| Formula | Symmetry | Case | Method | Remark | Result |
|---|---|---|---|---|---|
| dissociation step N2H4(ad) → 2 NH2(ad) on Ru(0001) initially covered with 2.5 × 10¹⁴ acac per cm² | - | 1.59 nm² cell, acac: acetylacetonate | RPBE//rev-vdW-DF2 | - | activation energy from the adsorbed reactant 0.55 eV; Ea of the reverse step, with the products adsorbed apart as the reference 1.77 eV |
| reactant complex of the gas-phase reaction Ru(tmm)(CO)2 + Si(OH)3(Si(OH)3) → Ru(Si(OH)3)2(tmm)(CO)2 | - | singlet; second reactant: a molecular model of an oxygen vacancy, which is an Si-Si bond; surface modeled: silica; tmm: trimethylenemethane | ωB97X-D3(BJ) | - | Si–Si distance (breaking bond) 2.32 Å; Mayer BO for the Si-Si bond that undergoes cleavage 0.88; Ru–Si bond length (shorter bond formed by the reaction) 3.30 Å; Mayer BO of the shorter Ru-Si bond created by the reaction 0.03; Ru-Si distance, longer of the reaction's new bonds 4.06 Å; Mayer bond order of the longer Ru-Si bond formed in the reaction 0.00 |
| hydrolysis of Si(GeH3)(OH)2–GeH3 (a cluster mimicking SiGe) at the Si–Ge bond promoted by H3PO4(aq) | - | extra explicit waters: 3, etchant: 1 M, mechanism: associative | r²SCAN-D4/SMD//B3LYP-D4 | this method missed its lab check; ωB97M-V's barriers for Ge and SiGe are far above those from measured etch rates | Gibbs free energy barrier at 25 °C (largest rise from the reactants or any preceding minimum) 74.9 kJ/mol; log10 of the reaction rate per bond in 1/s from the Eyring equation at 25 °C with 1 M etchant -0.3 |
| copper(I) oxide (Cu2O) | Pn-3m | zinc-on-copper substitution (Zn_{Cu}), charge +1, atom: O with 1 Zn at 1.85 Å and 3 Cu at 1.85 Å, 1.9 Å from the defect | r²SCAN ΔSCF | such values missed their lab check | O 1s BE shift vs. pristine crystal 0.80 eV; initial-state O 1s binding-energy shift with respect to the pristine crystal 0.87 eV; ΔEB(O 1s) due to final-state effects (vs. the pristine host) -0.07 eV |
| gas-phase reaction InCl2(NHEt) → InHCl2 + HN=CHMe | - | - | transition-state theory on ωB97M(2)//PBE0-D3(BJ) | not checked against measurements | log10 k_uni (s⁻¹) in the high-pressure limit at 200 °C -3.9; log10 k_uni (s⁻¹) in the high-pressure limit at 300 °C -0.9; log10 k_uni (s⁻¹) in the high-pressure limit at 400 °C 1.2 |
| clean Ru(0001) vs. amorphous SiO2 with 4.1 OH/nm² | - | initial uptake of tricarbonyl(trimethylenemethane)ruthenium after the inhibitor 3-hexyne (100 Pa; a full layer wherever it stays), precursor pressure of 10 Pa | transition-state theory on rev-vdW-DF2//r²SCAN+rVV10 (no better than guessing on published processes) | this method missed its lab check on sticking probabilities; first steps on ideal surfaces, not a film's selectivity; one patch of a glass that a learned potential made; the limits are for a further step that takes 1 s or no time; the reference surface relaxed to a lower form; the slab has a lower form; this approach missed its lab check on selectivity; uptake on Ru(0001) is rough | lower bound on log10(r_uptake on Ru(0001) / r_uptake on SiO2) at 250 °C -13.4; lower bound on log10(r_uptake on Ru(0001) / r_uptake on SiO2) at 350 °C -11.2; maximum log10 ratio of uptake rates, Ru(0001) over SiO2, at 250 °C (upper bound) -11.0; maximum log10 ratio of uptake rates, Ru(0001) over SiO2, at 350 °C (upper bound) -7.1 |
| (Y_Zr, V_O) defect pair at the 180° domain wall parallel to (010) in the polar orthorhombic Pca2₁ phase of ZrO2 | - | tetragonal distortion in antiphase across a Pbca-like boundary, polar layers not offset, net charge +1, pair at nonpolar parent coordinates (0, 0, 0) and (0.25, -0.25, -0.25), O site of coordination number 3, 54 Å² of boundary per pair | r²SCAN+rVV10 | not checked against measurements; the defect partly reverses its neighbours; the defect changes its form as the wall passes; uncorrected for its images' field, which can attract the wall | absolute energy difference between the two domains 0.163 eV |
| gaseous MoCl3⁺ | - | cation of: molybdenum trichloride | ωB97M-V//ωB97X-D3(BJ) | - | 2S+1 (ground state) 3 |
| w-aluminum nitride | - | interstitial carbon atom (C_{i}), charge +3, spin 1/2, about C3v symmetry, nucleus: Al with 4 N at 1.81 to 1.94 Å and 1 C at 2.24 Å, 2.24 Å from the atom with the most spin, mean of 3 alike | r²SCAN on HSE06 geometries | this charge is never the stable one; a lower, rearranged state exists; the isotropic part lacks core polarization | ²⁷Al isotropic hyperfine coupling constant 1.75 MHz; b(²⁷Al) = (A∥ − A_iso)/2 0.38 MHz |
| aqueous conversion of [SbCl3(OH)]⁻ (seesaw, singlet) to [SbCl3(OH)(H2O)]⁻ (square pyramidal, singlet) | - | any H2O consumed or released counted as liquid water | ωB97M-V/SMD//B3LYP-D4 with 12 explicit outer waters and a learned potential's vibrations | not checked against measurements; unsure by about 10 kJ/mol | standard Gibbs energy change at 25 °C 7.0 kJ/mol |
| TiN(111) with 1 ML O on the next N sites, H on 1/3 of the O, and adsorbed WCl5 | - | intact molecule, surface coverage 1.08 nm^-2 | vdW-DF2 | not checked against measurements; an idealized termination | adsorption energy (negative if bound) -1.11 eV |
| a-SiO2 slab with 4.1 surface OH per nm² | - | reaction O-H* + MoO2Cl2 → O-MoO2Cl* + HCl at a full inhibitor layer of (3-aminopropyl)triethoxysilane (bound by APTES + H* → SiC7H18NO2* + C2H6O; 1.4 per nm²), less one molecule per cell,, A = 1.45 nm², P = 10 Pa | transition-state theory on ωB97M-V//r²SCAN+rVV10 | not checked against measurements; one patch of a glass that a learned potential made; the slab has a lower form; with estimated vibrations | Arrhenius parameter Ea for the rate constant from the adsorbed state at 400 °C 1.29 eV; lg(k/s⁻¹) for the reaction starting from the adsorbed state, 400 °C 3.6; base-10 logarithm of the reverse rate coefficient in s⁻¹ at 400 °C 8.0; log10 of the reaction probability at 400 °C -5.2 |
| single Na atom adsorbed on a suspended h-BN monolayer | - | - | DFT-HSE06 | such sites, shapes and spins missed their lab check | net spin polarization N_↑ − N_↓ in the +1 charge state 0.0 Bohr magnetons; shortest Na–N bond length, charge state +1 2.65 Å; Bader charge of the Na atom in charge state +1 0.94 e; net spin polarization N_↑ − N_↓ in the 0 charge state 1 Bohr magnetons |
| reaction of adsorbed Al(CH3)2 with adsorbed MoF6 to form adsorbed Al(CH3)2F and MoF5 on Mo(110) | - | - | optB88-vdW//rev-vdW-DF2 | this method puts whole depositions too far uphill; an adsorbed state has a lower form, perhaps behind a barrier; a pose with a barely broken bond is lower | ΔE_rxn (species adsorbed separately) -2.25 eV |
| bare W(110) | - | C atom (in C5MoO5; bonded to O and Mo, and to 3 W of the surface; one of 2 alike) of reacted Mo(CO)6 (split into C5MoO5 (on W) and CO (on W)), coverage 0.88 per nm² | PBEsol ΔSCF on r²SCAN+rVV10 geometries | its lab check passed, but had no case like this; other products may be lower | EB(C 1s) (EF = 0, calibrated to one experimental line) 284.66 eV |
| β-gallium(III) oxide | - | arsenic-on-oxygen substitution (As_{O}), O site in a shell of 4 Ga, mean radius 2.01 Å, charge states +3 and +2 with net moments of 0 μB and 1 μB respectively, the +2 state being metastable | DFT-HSE06 | it has rearranged away from the named sites; one charge is never the lowest (negative U); such energies were too low in their lab check | E_abs for electron photoemission to the conduction band from q = +2 (vertical) 2.61 eV |
| the gas-phase dissociative electron attachment e⁻ + SiF3(NMe2) → SiF2(NMe2) + F⁻ | - | - | r²SCAN-D4//ωB97X-D3(BJ) | not checked against measurements | thermochemical onset at 0 K 3.50 eV |
| gaseous ScCl⁺ | - | doublet, cation of: scandium monochloride | ωB97X-D3(BJ) | - | Sc–Cl distance 2.222 Å |
| short-circuited Mo(110)/Hf0.5Zr0.5O2(001)/Mo(110) capacitor with a polar Pca2_1 film | - | 8 cation planes thick, ordered alloy, bcc Mo strained to fit the film, abrupt single-domain model, polarization counted from cubic fluorite, with Ti in place of all the outermost cations at its top interface, polarized toward the top interface, at the interface that the polarization points toward | r²SCAN+rVV10 | not checked against measurements; the film reconstructed here | d(outermost film cations–first electrode plane) 2.42 Å; rumpling of the electrode's first atomic plane 0.36 Å; areal Bader charge density of the nearer half of the electrode 1.25 e/nm²; mean Bader charge on the outermost oxygen atoms of the film -1.19 e; maximum protrusion of film oxygen beyond the film's outermost cations 1.18 Å |
| amorphous MoO3 with 4.1 × 10¹⁴ OH/cm² (model of Mo native oxide) | - | reaction O-H* + HfCl4 → O-HfCl3* + HCl at a full inhibitor layer of butanethiol (bound by BuSH + OH* → C4H9S* + H2O; 4.1 per nm²), less one molecule per cell,, A = 1.46 nm² per cell | optB88-vdW//r²SCAN+rVV10 | not checked against measurements; one patch of a glass that a learned potential made; the separated products may be too high | ΔE_rxn (separated reactants → separated products) -0.27 eV |
| clean 2×1-reconstructed Si(001) | - | reaction GeH3SiH3(g) → GeH2SiH3* + H* (dissociative adsorption) at the two atoms of one dimer (bare Si and bare Si), in-plane supercell area of 2.36 nm² | transition-state theory on RPBE//r²SCAN+rVV10 | r2SCAN+rVV10 missed its lab check on barriers | log10 of the reaction rate per free site (s⁻¹) from the gas phase at 1 Torr and 400 °C -0.6; log10 of the reaction rate per free site (s⁻¹) from the gas phase at 1 Torr and 600 °C -0.1; log10 of the reaction rate per free site (s⁻¹) from the gas phase at 1 Torr and 800 °C 0.3; log10 of the reaction rate per free site (s⁻¹) from the gas phase at 1 Torr and 1000 °C 0.5 |
| polar orthorhombic (space group No. 29) HfO2 with Ce on 12.5% of cation sites, the dopants arranged to fill adjacent cation planes normal to c in turn | - | zero stress, Hf28Ce4O64 supercell, homogeneous switching via Pbcm with O atoms crossing the cation planes | r²SCAN+rVV10 | this method missed its lab check; real films switch at far lower fields | intrinsic coercive field for forward switching, from the steepest slope of the energy path 16.0 MV/cm; intrinsic coercive field for backward switching, from the steepest slope of the energy path 16.0 MV/cm |
| gas-phase EI fragmentation pathway Ga(O2CH)2 + e⁻ → [Ga(O2CH)]⁺ + O2CH + 2e⁻ | - | - | r²SCAN-D4//ωB97X-D3(BJ) | not checked against measurements | thermochemical onset at 0 K 11.50 eV |
| an isolated pair of neutral In and Hg atoms | - | lowest electronic state found, spin-unrestricted | scalar-relativistic r²SCAN | - | expectation value of the total spin-squared operator S² at r = 0.9 Å 0.75; expectation value of the total spin-squared operator S² at r = 1 Å 0.76; expectation value of the total spin-squared operator S² at r = 1.1 Å 0.76; expectation value of the total spin-squared operator S² at r = 1.2 Å 3.76; expectation value of the total spin-squared operator S² at r = 1.3 Å 3.76; expectation value of the total spin-squared operator S² at r = 1.4 Å 3.76 |
| rhombohedral LAO | - | interstitial hydrogen atom (H_{i}), most stable configuration on the diffusion path | DFT-r2SCAN | rough, as the host's stress is far from linear; a rival form or path lies close; not checked against measurements | charge-state -1 relaxation volume, Fermi level pinned to the valence band edge 6.0 Å^3; relaxation volume ΔV_rel of the -1 charge state, Fermi energy at the conduction band edge 6.9 Å^3 |
| amorphous In-Zn-O with In:Zn = 1:5 | - | O atom (bonded to 1 In and 3 Zn; 3.38 Å from the defect) at an O vacancy (charge 0; the missing O was bonded to 4 Zn; nearest metals Zn at 1.5 Å, Zn at 1.8 Å, Zn at 2.0 Å, Zn at 2.4 Å and Zn at 3.2 Å) | LAK on r²SCAN geometries | such values missed their lab check; a learned potential made the glass | oxygen-17 quadrupolar coupling C_Q -2.17 MHz |
| gas-phase dissociative ionization e⁻ + Al(CH2SiMe3)Cl2 → AlCl2 + CH2SiMe3⁺ (rearranged) + 2 e⁻ | - | - | ωB97M-V//ωB97X-D3(BJ) | not checked against measurements | thermochemical onset at 0 K 10.10 eV |
| reaction Ti(CH3CH(CH2)CH3)(N(CH3)2)2Cl* → Ti(CH3C(CH2)CH3)(N(CH3)2)2Cl* + H* on Al-terminated γ-TiAl(110) | - | - | rev-vdW-DF2 | further bonds break past the saddle | stretched C-H bond length in the TS geometry (bond breaking) 1.84 Å; absolute value of the transition-state imaginary frequency, frozen slab 762 cm⁻¹; Bader charge on the adsorbate in the transition state (net) -2.30 e; zero-point energy contribution to the forward activation barrier -0.23 eV |
| the reaction Ti(CH3CH(CH3)O)4* → Ti(CH3CH(CH3)O)3(CH3C(CH3)O)* + H* on Al-terminated Al3Ti(110) | - | - | harmonic transition-state theory on rev-vdW-DF2 | this method missed its lab check on barriers; a lower minimum than the products' lies just after the saddle | log10 of the reverse rate coefficient in s⁻¹ per surface site at 300 °C, for unit coverages of the reacting species 3.6 |
| low-density non-crystalline InGaZnO4 (mass density 5.24 g/cm³) | - | O atom (bonded to 2 In, 1 Ga and 1 Zn at 2.08 to 2.33 Å), pristine structure from quench run 1 | DFT-r2SCAN | such values missed their lab check; a learned potential made the glass | oxygen-17 quadrupolar coupling C_Q -3.18 MHz; EFG asymmetry parameter η 0.56 |
| gas-phase reaction SnH3(SMe) → SnH3 + SMe | - | - | a collision-limit estimate on r²SCAN-D4//PBE0-D3(BJ) | not checked against measurements | log10 of an upper bound on the high-pressure rate constant in s⁻¹ at 200 °C -12.1; log10 of an upper bound on the high-pressure rate constant in s⁻¹ at 300 °C -7.0; log10 of an upper bound on the high-pressure rate constant in s⁻¹ at 400 °C -3.3 |
| Si–O bond cleavage in SiF3-OSi(OH)3 (a cluster model of SiO2) by HF together with H3O⁺ in aqueous solution | - | 3 additional explicit water molecules, 1 M preassociated etchant, associative pathway | ωB97M-V/C-PCM//B3LYP-D4 | this method missed its lab check | Gibbs energy of the third reaction intermediate (adduct) minus the summed Gibbs energies of the individual reactants at 25 °C 35.9 kJ/mol; G(TS4) − G(separated reactants) for Si-O cleavage at 25 °C 57.9 kJ/mol; G(product complex) − G(separated reactants) at 25 °C 51.5 kJ/mol |